Calculated properties

At the r2SCAN level, HfPd4Zn5 (space group P4/mmm) shows a formation energy of -0.5 eV per atom.
According to MACE-MPA-0 (machine-learned potential), Na2LiSc6Nb3N12 (space group Fmm2) has a formation energy of -1.4 eV per atom.
At the MACE-MPA-0 (machine-learned potential) level, ordered Ta0.5Nb0.5Mo (space group Cmm2) shows a formation energy of -0.1 eV per atom.
According to BLYP, CsAu2P (space group Cmcm) (remark: doubtful: it includes the strain energy of another functional's geometry) has a formation energy of -0.6 eV per atom.
According to r2SCAN+rVV10, BaScAuS3 (space group P21/m) (remark: doubtful: it includes the strain energy of another functional's geometry) has a formation energy of -1.8 eV per atom.
At the PET-MAD-S 1.6 (machine-learned potential) level, Ag2HgSnS2Se2 (space group C2) shows a formation energy of -0.3 eV per atom.
According to LDA, CaTl2PbBr6 (space group R3) (remark: doubtful: it includes the strain energy of another functional's geometry) has a formation energy of -1.4 eV per atom.
At the WC level, In3PAs2 (space group Imm2) (remark: doubtful: it includes the strain energy of another functional's geometry) shows a formation energy of -0.2 eV per atom.
According to vdW-DF-cx, Li3Ag6Au2 (space group C2/m) (remark: doubtful: it includes the strain energy of another functional's geometry) has a formation energy of -0.2 eV per atom.
According to TM, CrIr2 (space group P-62m) (remark: doubtful: it includes the strain energy of another functional's geometry) has a formation energy of -0.1 eV per atom.
According to HSE06+D3(BJ), ZrPtSe2Te2 (space group Cm) (remark: doubtful: it includes the strain energy of another functional's geometry) has a formation energy of -0.8 eV per atom.
According to PBEsol+D3(BJ), ordered Ga0.4Al0.6P (space group Cm) (remark: doubtful: it includes the strain energy of another functional's geometry) has a formation energy of -0.4 eV per atom.
At the rSCAN level, NbCrMo (space group Imma) (remark: doubtful: it includes the strain energy of another functional's geometry) shows a formation energy of 0.2 eV per atom.
At the PBEsol level, TaNbGe (space group Pnma) shows a formation energy of -0.5 eV per atom.
At the BEEF-vdW level, HfTiNbN3 (space group P3m1) (remark: doubtful: it includes the strain energy of another functional's geometry) shows a formation energy of -1.4 eV per atom.
According to rSCAN, Ca2IrO4 (space group Cmmm) (remark: doubtful: it includes the strain energy of another functional's geometry) has a formation energy of -2.3 eV per atom.
According to r2SCAN+D3(BJ)-ATM, NaScGe2O6 pyroxene has a formation energy of -2.5 eV per atom.
According to r2SCAN, InAlPSb (space group Cm) has a formation energy of -0.3 eV per atom.
According to r2SCAN, CsRbK2Sr4Bi4 (space group I4mm) has a formation energy of -0.9 eV per atom.
At the revTPSS level, Ca6SnSiO2 (space group Fm-3m) (remark: doubtful: it includes the strain energy of another functional's geometry) shows a formation energy of -1.6 eV per atom.
According to PET-OMat-S (machine-learned potential), Zr5Te3S (space group Cm) has a formation energy of -1.0 eV per atom.
At the r2SCAN level, EuHg3 (space group P63/mmc) (remark: not the ground state) shows a formation energy of -0.5 eV per atom.
At the HSE06 level, Ca3Ni2Sn4 (space group C2/m) (remark: doubtful: it includes the strain energy of another functional's geometry) shows a formation energy of -0.5 eV per atom.
According to r2SCAN, SrPb2V2O8 (space group R-3m) has a formation energy of -2.4 eV per atom.